Simulation summary

| compound | symmetry | case | functional | remark | result |
|---|---|---|---|---|---|
| IGZO | P2/m, no. 10 | calcium hopping between interstitial positions, with its cations ordered, path: the lowest for long-range travel along one line, charge +2 | HSE06 hybrid DFT | not checked against measurements | migration energy barrier 1.45 eV |
| Si(100)-(2×1), with one H on each dimer atom | - | C atom (in C3H9Si; bonded to 3 H and Si; one of 3 alike) of the adsorbed product of the step Si-H* + SiMe3(NMe2) → Si-SiMe3* + HNMe2, coverage 0.85 per nm² | r²SCAN ΔSCF on r²SCAN+rVV10 geometries | not checked against measurements; the product may have lower forms | C 1s binding energy shift vs. C bound to 3 H and Si in gas-phase DMATMS -1.04 eV; ΔBE_initial(C 1s) vs. C bonded to 3 H and Si in SiMe3(NMe2)(g) 0.53 eV; final-state term of ΔE_B(C 1s) relative to C bonded to 3 H and Si in gaseous (CH3)3SiN(CH3)2 -1.57 eV |
| CH₂CHC* dissociation to CHCHC* + H* over the Ru/Si-terminated CsCl-type RuSi(110) slab | - | - | harmonic transition-state theory on optB88-vdW//rev-vdW-DF2 | the same calculation in rev-vdW-DF2 missed its lab check on barriers | log₁₀ of the forward rate constant k_f (s⁻¹) at 200 °C -1.2; log₁₀ of the forward rate constant k_f (s⁻¹) at 300 °C 1.3; log₁₀ of the forward rate constant k_f (s⁻¹) at 400 °C 3.0; log10 of the reverse rate constant in s⁻¹ at 300 °C, per site at unit coverages 2.6 |
| antipolar Pbca HfO₂ co-doped with 3.12% Nb on the cation sublattice and 1.56% N on the anion sublattice | - | zero stress, one Hf₃₁NbO₆₃N special quasirandom structure (SQS) | DFT (PBEsol) | not checked against measurements | calculated E_gap (counting any defect levels) 3.26 eV |
| unsaturated bond on a Ga atom bonded to three N atoms, close to the interface of Si₃N₄ on GaN(11̄00) | - | 0.7 Å into the GaN from interface 1, total charge 0, reaction: Ga• + H2 → Ga-H + H | HISS | one path at one site in one model; a doubtful saddle; no saddle lies above both ends; not checked against measurements | E_TS relative to neutral DB + H₂(g) 1.58 eV |
| monoclinic hafnia | P2₁/c, no. 14 | iron replacing hafnium (Fe_{Hf}), lowest-energy structure taken separately for each charge | HSE06 hybrid DFT | the spin is unsure; not checked against measurements | (0/-) charge transition level above the VBM 0.71 eV; dε(0/-1)/dP, referenced to the VBM 7 meV/GPa; ∂(E_CBM − ε(0/-1))/∂P -7 meV/GPa |
| amorphous indium gallium zinc oxide with an atomic ratio of In:Ga:Zn = 2:1:1 | - | O atom (bonded to 2 In and 1 Ga; 2.97 Å from the defect) at interstitial H (charge -1; as H on metal; nearest metals Ga at 1.6 Å, In at 2.1 Å, Ga at 2.9 Å, Ga at 3.3 Å and Ga at 3.7 Å) | r2SCAN meta-GGA | such values missed their lab check; a learned potential made the glass; usually not the lowest form at this charge; includes a lasting rearrangement of the glass | ¹⁷O NMR quadrupolar coupling parameter C_Q 4.71 MHz; asymmetry η_Q of the quadrupole coupling tensor 0.80 |
| cubic boron nitride | - | iron replacing boron (Fe_{B}) | HSE06 hybrid DFT | less sure for a partly filled d or f shell; the host's gap may be too narrow; this method missed its lab check | (+/0) charge transition level above the VBM 1.46 eV; (+/0) charge transition level below the CBM 4.33 eV; (0/-) charge transition level above the VBM 3.23 eV; (0/-) charge transition level below the CBM 2.56 eV |
| an isolated pair of neutral N and Ne atoms | - | lowest electronic state found, relative to the separate atoms | scalar-relativistic Hartree-Fock | not checked against measurements | interaction energy ΔE_int at 0.3 Å 769.6 eV; interaction energy ΔE_int at 0.35 Å 540.0 eV; interaction energy ΔE_int at 0.4 Å 382.9 eV; interaction energy ΔE_int at 0.45 Å 274.9 eV; interaction energy ΔE_int at 0.5 Å 199.6 eV; interaction energy ΔE_int at 0.6 Å 108.5 eV |
| HfO₂ in the tetragonal P42/nmc structure with Fe replacing 12.5% of the cations, charge-balanced by vacancies on 3.12% of the O sites | - | zero stress, one Hf₂₈Fe₄O₆₂ special quasirandom structure (SQS) | DFT-LDA | not checked against measurements; the tetragonal cell is distorted, and is tetragonal only on average; the gap is narrow, which makes responses unsure | one third of the trace of the optical dielectric tensor 5.52 |
| reaction Ru(PhEt)(chd)* → Ru(cyclo[CH2CHCHCHCHCH])(PhEt)* + H* on Ru(0001) precovered with 5.0 H per nm² | - | 1.59 nm² cell, PhEt: ethylbenzene, chd: 1,3-cyclohexadiene | r²SCAN+rVV10//rev-vdW-DF2 | the same calculation in rev-vdW-DF2 missed its lab check on clean surfaces' barriers; the search may have missed a lower arrangement of the layer | transition-state energy relative to the adsorbed reactant 1.33 eV; E_TS(covered) − E_TS(clean), both relative to the gas phase 0.08 eV |
| bromellite (beryllia) | - | silicon replacing beryllium (Si_{Be}), uncharged defects, concentration 1×10^20 cm^-3 | PBEsol (partly with r²SCAN force constants) + T-matrix and Boltzmann transport | the same calculation in r2SCAN missed its lab check; rough, as a distortion around the defect is nearly unstable | mean defect-induced phonon scattering rate at 3 THz 160 ns⁻¹; mean defect-induced phonon scattering rate at 4 THz 44 ns⁻¹; mean defect-induced phonon scattering rate at 6 THz 230 ns⁻¹; mean defect-induced phonon scattering rate at 8 THz 170 ns⁻¹; mean defect-induced phonon scattering rate at 12 THz 150 ns⁻¹; mean defect-induced phonon scattering rate at 16 THz 150 ns⁻¹ |
| tantalum phosphide | I4₁md, no. 109 | freestanding NW (wire axis ∥ [110], D = 1.24 nm), 36 atoms per unit cell, composition Ta₁₈P₁₈ | r2SCAN meta-GGA | partly reconstructed from the ideal cut | average bond length change upon relaxation from the ideal cut 2.9 %; greatest width of the nanowire between atomic centres 13.1 Å |
| ZrCl₄ adsorbate on non-crystalline SiO₂ with an areal density of 4.1 Si-CH₃ groups per nm² | - | molecularly adsorbed at 0.69 per nm² | RPBE-D3//r²SCAN+rVV10 | not checked against measurements; one small patch, and a learned potential made the glass; at best metastable, as a reacted form is lower in r2SCAN+rVV10 | adsorption energy (negative if bound) -0.68 eV |
| surface reaction Rh(CH₂CHCH₂)(CO)₂(a) → Rh(CO)₂(a) + CH₂CHCH₂(a) on Si-terminated MnP-structured RhSi(011) (axes b < a < c) | - | - | r²SCAN+rVV10//rev-vdW-DF2 | this method puts whole depositions too far uphill | reaction energy with each species adsorbed separately -0.45 eV |
| Si dangling bond (backed by three O) with added NH2 near the interface of SiO2 on Si(001) | - | at a depth of 3.1 Å in amorphous SiO₂ from interface 1 | HISS | one site in one model; shallow levels aren't counted; a lower structure may be missing | q for all E_F within the Si band gap 0.00 e |
| isolated neutral V–Hg atom pair | - | μ < 0 if Hg is δ−, lowest-energy electronic solution found | scalar-relativistic r²SCAN | - | μ at 0.7 Å separation -2.96 D; μ at 0.8 Å separation -2.57 D; μ at 0.9 Å separation -2.58 D; μ at 1 Å separation -2.88 D; μ at 1.1 Å separation -3.35 D; μ at 1.2 Å separation -0.65 D |
| aqueous SiH₂F-GeH₃ + OH⁻ reaction (Si–Ge cleavage, SiGe cluster model) | - | 3 additional explicit water molecules, 1 M etchant, associative mechanism | PBE0-D3(BJ)/SMD//B3LYP-D4 | this method missed its lab check; rough, as its top isn't a saddle; ωB97M-V's barriers for Ge and SiGe are far above those from measured etch rates | Gibbs free energy barrier at 25 °C (largest rise from the reactants or any preceding minimum) 34.3 kJ/mol; log10 of the reaction rate per bond in 1/s from the Eyring equation at 25 °C with 1 M etchant 6.8 |
| amorphous indium gallium zinc oxide with an atomic ratio of In:Ga:Zn = 1:1:2 | - | O atom (neighbours Ga at 1.86 Å (which has 4 O), Zn at 1.91 Å (4 O), In at 2.13 Å (3 O); 3.41 Å from the defect) at an O vacancy (charge 0; the missing O was bonded to 1 In, 1 Ga and 2 Zn; nearest metals In at 1.5 Å, Zn at 2.2 Å, Zn at 2.3 Å, Ga at 2.7 Å and Zn at 3.5 Å), broadening of 1 eV, energy axis shifted so the ZnO peak matches experiment | LAK with a full core hole on r²SCAN geometries | not checked against measurements; a learned potential made the glass | cross section at the 1st of 5 maxima in the O K-edge NEXAFS spectrum 1.01 Mb; absolute height of the 2nd of 5 peaks in the oxygen K-edge absorption spectrum 1.01 Mb; O K-edge XANES peak cross-section (peak 3 of 5) 1.01 Mb; O K-edge NEXAFS peak height (absolute cross section, 4th of 5 peaks) 0.42 Mb; O K-edge NEXAFS peak height (absolute cross section, 5th of 5 peaks) 0.41 Mb |
| gaseous AsH(NMe2) | - | name: (dimethylamido)hydridoarsenic | r²SCAN-D4//ωB97X-D3(BJ) | not checked against measurements | ionization energy without geometry relaxation 6.94 eV; adiabatic IP 6.83 eV; EA (vertical) 0.30 eV; adiabatic electron affinity E_ea 0.83 eV; anion vertical detachment energy 1.15 eV |
| the aqueous cleavage of the Ge-O bond of Ge(OH)3-OGeH3 (a cluster model of GeO2) by HF | - | 3 further explicit waters, etchant at 1 mol/L, associative path | LC-ωPBE-D3(BJ)/SMD//B3LYP-D4 | this method missed its lab check; the change with temperature is unreliable | log10 of the reaction rate per bond in 1/s from the Eyring equation at 80 °C with 1 M etchant 4.2 |
| Si₄O₅N₂ glass | - | reaction Si-N + H2O → Si-OH + H-N of one molecule with one Si-N bond, attack at Si bearing 2 O and 2 N, one 1.73 Å bond chosen as representative, leaving N attached to 3 Si with its other bonds 131° and 131° from it | PBE0-D3(BJ) on r²SCAN+rVV10 geometries | the same calculation in r2SCAN+rVV10 missed its lab check on reaction energies; a learned potential made the glass; the attacked bond doesn't fully break | ΔE_rxn (vs. free molecule + empty glass, negative = favourable) 0.26 eV |
| RuAl | Pm-3m | step along [1-11] on the (110) surface, unreconstructed, one layer high, from the vicinal (3 2 -1) surface with terraces 6.1 Å wide, for the Al atom with 12 neighbours within 3.09 Å | DFT (PBEsol) | - | outward displacement from the bulk position normal to the vicinal surface 0.04 Å; average bond length change relative to bulk 0.1 % |
| beta-gallium(III) oxide | - | defect pair of an interstitial hydrogen atom and an interstitial hydrogen atom (Hᵢ–Hᵢ), lowest-energy structure taken separately for each charge | DD-r²SCAN | not checked against measurements | defect relaxation volume for q = 0 6.7 Å^3; slope of the defect formation energy versus biaxial strain in the (001) plane (tensile positive) for charge state 0 -138 meV/%; strain derivative of the defect formation energy under uniaxial tension along [100], charge state 0 -62 meV/% |